Crystal	Symmetry	Theory	Atomic volume [Å³/atom]
Hf3TiIn4	Pmna	DFT (r2SCAN)	21.3